According to PBEsol, the (100) surface plane of tetragonal TiMnSb in P4/nmm (4.1 Å film) has a work function of 4.1 eV.